Calculated properties

Ga₂Co₂Sc₃P₄ (P3̄m1); PBE; calculated gap between occupied and unoccupied bands at the sampled k-points (may overestimate the band gap, reported as 0 below 0.1 eV) 0.00 eV
Ti₂LaSbO₆ (Cm); PBE; DOS within ~0.2 eV of EF 0.125 states/eV per atom
ordered Hf₀.₅Zr₀.₅Ge₀.₅Si₀.₅O₄ (I4̄), [001] axis strained uniaxially by -2.4%; PET-MAD-S 1.6 (machine-learned potential); atomic volume 10 A^3/atom
ZnPbMgS₃ (P3m1); LDA; harmonic average of the effective mass of holes over crystal directions 0.368 m₀
Al₃Co₄Si (R3), (0001) plane strained biaxially by +0.8%; LDA; DOS within ~0.2 eV of EF 0.862 states/eV per atom; near-EF spin polarization -12.94 %; highest spin moment of any atom 0.464 μ_B
CdCl₂ (P4̄m2); PBE+D3(BJ); lowest zone-center optical phonon frequency (negative if imaginary) 49.10 1/cm; mean electronic dielectric constant ε∞ 3.175; n_avg (long-wavelength limit, mean over directions) 1.782; birefringence (ne − no) -0.071; vs experimental value: CdCl2 (R-3m): refractive index 1.714 (at 589 nm, least principal value)
AlGa₂AsSb₂ (Imm2); MS2; ΔHf -0.2 eV atom⁻¹
ordered AlP₀.₂As₀.₄Sb₀.₄ (Imm2); PBEsol; harmonic average of the effective mass of holes over crystal directions 0.307 m₀
Bi₃Sb (Cm); PET-OMat-S (machine-learned potential); atomic volume 36 A^3/atom
MoTaSSe₃ (P3m1); r2SCAN; DOS within ~0.2 eV of EF 0.411 states/eV per atom
Sn₅Si₇ (P3m1); HSE06 (remark: doubtful: the k-points may have missed a band edge, or a crossing of bands); calculated VBM–CBM gap 0.3 eV
SnSi₅ (P3m1); SevenNet-l3i5 (machine-learned potential); atomic volume 23 A^3/atom